Computed values

HSE06 + transition-state theory with a kT/h prefactor run on Ge dangling bond bonded to two O atoms and one Ge atom near the interface between GeO2 and Ge(001) in model 2, 1.1 Å into the amorphous GeO2 from interface 1, total charge +1, reaction: Ge-H + H on an anion → bare Ge + H2 (remark: one path at one site in one model; the bonds that change differ from those named; not checked against measurements) finished: log10 of the ZPE-corrected forward rate constant in s⁻¹ at 125 °C = -4.8, log10 of the ZPE-corrected forward rate constant in s⁻¹ at 400 °C = 2.7, log10(k_rev/s⁻¹) with zero-point energy correction at 125 °C = 5.6, log10(k_rev/s⁻¹) with zero-point energy correction at 400 °C = 8.8
HSE06 + transition-state theory with a kT/h prefactor run on an O vacancy near the interface of amorphous HfO2 on amorphous SiO2, 0.3 Å into the amorphous HfO2 from interface 1, total charge 0, reaction: the O vacancy + H2 → 2 H on its cations (remark: one path at one site in one model; the H2 is bound to the site; the reactants have a lower arrangement; not checked against measurements) finished: log10 of the ZPE-corrected forward rate constant in s⁻¹ at 125 °C = 11.0, log10 of the ZPE-corrected forward rate constant in s⁻¹ at 400 °C = 12.0
HSE06 + transition-state theory with a kT/h prefactor run on regular Si-N bond near the interface of Si3N4 on the polar faces of GaN, 1.1 Å into the amorphous Si3N4 from interface 2, the N face, (000-1), of GaN against Si3N4, total charge 0, reaction: Si-N + HF → Si-F + H-N (remark: one path at one site in one model; the bonds that change differ from those named; may include a change elsewhere in the stack; not checked against measurements) finished: log10 of the ZPE-corrected forward rate constant in s⁻¹ at 125 °C = -23.8, log10 of the ZPE-corrected forward rate constant in s⁻¹ at 400 °C = -8.6, log10(k_rev/s⁻¹) with zero-point energy correction at 125 °C = -27.9, log10(k_rev/s⁻¹) with zero-point energy correction at 400 °C = -11.0
RPBE + transition-state theory with a kT/h prefactor run on Si2N• dangling-bond center near the nitrided SiO2/Si(001) interface, 1.9 Å into the amorphous SiO2 from interface 2, total charge 0, reaction: N-H → bare N + H in a nearby bond (remark: one path at one site in one model; not checked against measurements) finished: log10 of the ZPE-corrected forward rate constant in s⁻¹ at 125 °C = -26.0, log10 of the ZPE-corrected forward rate constant in s⁻¹ at 400 °C = -9.9, log10(k_rev/s⁻¹) with zero-point energy correction at 125 °C = 8.2, log10(k_rev/s⁻¹) with zero-point energy correction at 400 °C = 10.4
HSE06 + transition-state theory with a kT/h prefactor run on Si₂Ge≡Ge• centre near the SiO2/relaxed Si0.75Ge0.25(001) interface, 0.9 Å into the Si0.75Ge0.25 from interface 1, total charge 0, reaction: Ge• + H2 → Ge-H + H (remark: one path at one site in one model; the released atom ends up bonded, not free; an end point may not be fully relaxed; this method missed its lab check) finished: log10 of the ZPE-corrected forward rate constant in s⁻¹ at 125 °C = -1.6, log10 of the ZPE-corrected forward rate constant in s⁻¹ at 400 °C = 4.6, log10(k_rev/s⁻¹) with zero-point energy correction at 125 °C = 8.2, log10(k_rev/s⁻¹) with zero-point energy correction at 400 °C = 10.4
RPBE + transition-state theory with a kT/h prefactor run on C DB with three Si nearest neighbours near the interface of SiO2/4H-SiC, polar faces, 0.8 Å into the 4H-SiC from interface 2, the C face, (000-1), of 4H-SiC against SiO2, total charge 0, reaction: C-H → bare C + H on a nearby anion (remark: one path at one site in one model; the same calculation in HSE06 missed its lab check) finished: log10 of the ZPE-corrected forward rate constant in s⁻¹ at 125 °C = -21.5, log10 of the ZPE-corrected forward rate constant in s⁻¹ at 400 °C = -7.2, log10(k_rev/s⁻¹) with zero-point energy correction at 125 °C = 7.3, log10(k_rev/s⁻¹) with zero-point energy correction at 400 °C = 9.8
RPBE + transition-state theory with a kT/h prefactor run on an As dangling bond (backed by two Ga and one As) near the interface of Al2O3 on As-terminated GaAs(001), 1.6 Å into the GaAs from interface 2, the lower As-terminated (001) face of GaAs against Al2O3, total charge 0, reaction: As-H → bare As + H in a nearby bond (remark: one path at one site in one model; a route with other bond changes is lower; the bonds that change differ from those named; not checked against measurements) finished: log10 of the ZPE-corrected forward rate constant in s⁻¹ at 125 °C = 1.3, log10 of the ZPE-corrected forward rate constant in s⁻¹ at 400 °C = 6.3, log10(k_rev/s⁻¹) with zero-point energy correction at 125 °C = -3.8, log10(k_rev/s⁻¹) with zero-point energy correction at 400 °C = 3.3
HSE06 + transition-state theory with a kT/h prefactor run on two-Si-backed N dangling-bond trap near the Si3N4-on-Si(001) interface, 0.1 Å into the amorphous Si3N4 from interface 1, total charge 0, reaction: N-H → bare N + H in a nearby bond (remark: one path at one site in one model; not checked against measurements) finished: log10 of the ZPE-corrected forward rate constant in s⁻¹ at 125 °C = -16.4, log10 of the ZPE-corrected forward rate constant in s⁻¹ at 400 °C = -4.2, log10(k_rev/s⁻¹) with zero-point energy correction at 125 °C = 4.2, log10(k_rev/s⁻¹) with zero-point energy correction at 400 °C = 8.0
HISS + transition-state theory with a kT/h prefactor run on a regular Hf-O bond near the interface of amorphous HfO2 on amorphous InGaZn4O7, 0.9 Å into the amorphous HfO2 from interface 1, total charge 0, reaction: Hf-O + H2 → Hf-H + H-O (remark: one path at one site in one model; the reactants have a lower arrangement; not checked against measurements) finished: log10 of the ZPE-corrected forward rate constant in s⁻¹ at 125 °C = 10.5, log10 of the ZPE-corrected forward rate constant in s⁻¹ at 400 °C = 11.7
HSE06 + transition-state theory with a kT/h prefactor run on host-network oxygen near the interface of a-In2O3 covered by a-HfO2, 2.0 Å into the amorphous HfO2 from interface 1, total charge +1, reaction: O-H → H on another O, sought towards the channel's middle (remark: one path at one site in one model; an end point may not be fully relaxed; not checked against measurements) finished: log10 of the ZPE-corrected forward rate constant in s⁻¹ at 125 °C = 10.8, log10 of the ZPE-corrected forward rate constant in s⁻¹ at 400 °C = 11.9, log10(k_rev/s⁻¹) with zero-point energy correction at 125 °C = -4.0, log10(k_rev/s⁻¹) with zero-point energy correction at 400 °C = 3.2
RPBE + transition-state theory with a kT/h prefactor run on regular network Zn-O bond near the interface of a-InGaZnO4 with an a-SiO2 overlayer, 0.6 Å into the amorphous SiO2 from interface 1, total charge 0, reaction: among the atoms of Zn-O + NH3, a step that breaks In-O, In-O, Zn-O, Zn-O, Zn-O, Si-N and N-H and forms In-O, Zn-N, Zn-O, Zn-N and O-H (remark: one path at one site in one model; a more direct path may be much lower; may include a change elsewhere in the stack; not checked against measurements) finished: log10 of the ZPE-corrected forward rate constant in s⁻¹ at 125 °C = -43.7, log10 of the ZPE-corrected forward rate constant in s⁻¹ at 400 °C = -20.3, log10(k_rev/s⁻¹) with zero-point energy correction at 125 °C = -9.7, log10(k_rev/s⁻¹) with zero-point energy correction at 400 °C = -0.2
HSE06 + transition-state theory with a kT/h prefactor run on an O vacancy near the interface of amorphous Al2O3 on amorphous In3GaZn2O8, 1.7 Å into the amorphous In3GaZn2O8 from interface 2, total charge +1, reaction: H in the O vacancy → the vacancy + H on a nearby anion (remark: one path at one site in one model; not checked against measurements) finished: log10 of the ZPE-corrected forward rate constant in s⁻¹ at 125 °C = -7.2, log10 of the ZPE-corrected forward rate constant in s⁻¹ at 400 °C = 1.3, log10(k_rev/s⁻¹) with zero-point energy correction at 125 °C = -7.0, log10(k_rev/s⁻¹) with zero-point energy correction at 400 °C = 1.3
HISS + transition-state theory with a kT/h prefactor run on a Si dangling bond (backed by two Si and one O) near the interface of Al2O3 on Si(001), 0.6 Å into the Si from interface 2, the lower (001) face of Si against Al2O3, total charge +1, reaction: Si-H + H in a bond of the channel → bare Si + H2 (remark: one path at one site in one model; the same calculation in HSE06 missed its lab check) finished: log10 of the ZPE-corrected forward rate constant in s⁻¹ at 125 °C = -0.9, log10 of the ZPE-corrected forward rate constant in s⁻¹ at 400 °C = 5.0, log10(k_rev/s⁻¹) with zero-point energy correction at 125 °C = 1.5, log10(k_rev/s⁻¹) with zero-point energy correction at 400 °C = 6.4
r²SCAN+rVV10 + transition-state theory with a kT/h prefactor run on Ge2O≡Si• center near the interface of HfO2/SiO2 with Si0.75Ge0.25(001) coherently strained to Si, 0.4 Å into the Si0.75Ge0.25 from interface 4, the lower (001) face of Si0.75Ge0.25 against SiO2, total charge 0, reaction: Si-H + H′2 → Si-H′ + HH′ (remark: one path at one site in one model; the reactants have a lower arrangement; the same calculation in HSE06 missed its lab check) finished: log10 of the ZPE-corrected forward rate constant in s⁻¹ at 125 °C = -7.4, log10 of the ZPE-corrected forward rate constant in s⁻¹ at 400 °C = 1.1
r²SCAN + transition-state theory with a kT/h prefactor run on regular Al-O bond near the interface of Al2O3 on Al0.25Ga0.75N(0001), 1.6 Å into the amorphous Al2O3 from interface 1, the Ga face, (0001), of Al0.25Ga0.75N against Al2O3, total charge 0, reaction: Al-O + H2 → Al-H + H-O (remark: one path at one site in one model; not checked against measurements) finished: log10 of the ZPE-corrected forward rate constant in s⁻¹ at 125 °C = 8.4, log10 of the ZPE-corrected forward rate constant in s⁻¹ at 400 °C = 10.5
HISS + transition-state theory with a kT/h prefactor run on V_O near the a-HfO2/a-InGa3Zn2O8 interface, 0.7 Å into the amorphous InGa3Zn2O8 from interface 1, total charge +2, reaction: H in the O vacancy + H on a nearby anion → the vacancy + H2 (remark: one path at one site in one model; the H2 is bound to the site; the reactants have a lower arrangement; not checked against measurements) finished: log10 of the ZPE-corrected forward rate constant in s⁻¹ at 125 °C = -2.1, log10 of the ZPE-corrected forward rate constant in s⁻¹ at 400 °C = 4.2
r²SCAN + transition-state theory with a kT/h prefactor run on silicon dangling bond back-bonded to three silicon atoms near the interface of HfO2 with Si(001), 0.6 Å into the Si from interface 1, the upper (001) face of Si against HfO2, total charge 0, reaction: Si-H → bare Si + H in a nearby bond (remark: one path at one site in one model; the same calculation in HSE06 missed its lab check) finished: log10 of the ZPE-corrected forward rate constant in s⁻¹ at 125 °C = -15.1, log10 of the ZPE-corrected forward rate constant in s⁻¹ at 400 °C = -3.5
HISS + transition-state theory with a kT/h prefactor run on N vacancy near the interface of SiO2 on polar GaN surfaces, 1.3 Å into the GaN from interface 1, the Ga face, (0001), of GaN against SiO2, total charge +1, reaction: the N vacancy + H2 → 2 H on its cations (remark: one path at one site in one model; not checked against measurements) finished: log10 of the ZPE-corrected forward rate constant in s⁻¹ at 125 °C = -5.5, log10 of the ZPE-corrected forward rate constant in s⁻¹ at 400 °C = 2.2, log10(k_rev/s⁻¹) with zero-point energy correction at 125 °C = -15.2, log10(k_rev/s⁻¹) with zero-point energy correction at 400 °C = -3.5
HISS + transition-state theory with a kT/h prefactor run on an O dangling bond (backed by three Hf) near the interface of amorphous HfO2 on monolayer MoS2, 1.8 Å into the amorphous HfO2 from interface 1, total charge 0, reaction: O-H + H′2 → O-H′ + HH′ (remark: one path at one site in one model; not checked against measurements) finished: log10 of the ZPE-corrected forward rate constant in s⁻¹ at 125 °C = 0.5, log10 of the ZPE-corrected forward rate constant in s⁻¹ at 400 °C = 5.8, log10(k_rev/s⁻¹) with zero-point energy correction at 125 °C = 2.1, log10(k_rev/s⁻¹) with zero-point energy correction at 400 °C = 6.7
HSE06 + transition-state theory with a kT/h prefactor run on V_O near the a-Al2O3/a-InGaZnO4 interface, 5.1 Å into the amorphous Al2O3 from interface 2, total charge 0, reaction: the O vacancy + H2 → 2 H on its cations (remark: one path at one site in one model; not checked against measurements) finished: log10 of the ZPE-corrected forward rate constant in s⁻¹ at 125 °C = 5.5, log10 of the ZPE-corrected forward rate constant in s⁻¹ at 400 °C = 8.8, log10(k_rev/s⁻¹) with zero-point energy correction at 125 °C = -8.1, log10(k_rev/s⁻¹) with zero-point energy correction at 400 °C = 0.7
LC-ωPBE + transition-state theory with a kT/h prefactor run on Si_2O≡Si dangling bond near the Si(001)/HfSiO4 interface, 0.7 Å into the Si from interface 1, the upper (001) face of Si against HfSiO4, total charge 0, reaction: Si• + H2 → Si-H + H (remark: one path at one site in one model; the released atom ends up bonded, not free; the same calculation in HSE06 missed its lab check) finished: log10 of the ZPE-corrected forward rate constant in s⁻¹ at 125 °C = 1.7, log10 of the ZPE-corrected forward rate constant in s⁻¹ at 400 °C = 6.5
HISS + transition-state theory with a kT/h prefactor run on regular Si-Si bond near the SiO2/strained-Si0.5Ge0.5(001) interface (lattice-matched in plane to Si), 1.6 Å into the Si0.5Ge0.5 from interface 1, total charge 0, reaction: Si-Si + HF → Si-F + H-Si (remark: one path at one site in one model; not checked against measurements) finished: log10 of the ZPE-corrected forward rate constant in s⁻¹ at 125 °C = -13.3, log10 of the ZPE-corrected forward rate constant in s⁻¹ at 400 °C = -2.3
HISS + transition-state theory with a kT/h prefactor run on an O vacancy near the interface of amorphous ZrO2 on amorphous Al2O3, 1.9 Å into the amorphous Al2O3 from interface 1, total charge +1, reaction: H in the O vacancy → the vacancy + H on a nearby anion (remark: one path at one site in one model; the reactants have a lower arrangement; not checked against measurements) finished: log10 of the ZPE-corrected forward rate constant in s⁻¹ at 125 °C = -16.8, log10 of the ZPE-corrected forward rate constant in s⁻¹ at 400 °C = -4.4
HSE06 + transition-state theory with a kT/h prefactor run on a Si dangling bond (backed by two N and one O) near the interface of Si4O5N2 on Si(001), 1.9 Å into the amorphous Si4O5N2 from interface 1, total charge +1, reaction: Si-H + H on an anion → bare Si + H2 (remark: one path at one site in one model; the bonds that change differ from those named; the reactants have a lower arrangement; not checked against measurements) finished: log10 of the ZPE-corrected forward rate constant in s⁻¹ at 125 °C = 2.7, log10 of the ZPE-corrected forward rate constant in s⁻¹ at 400 °C = 7.1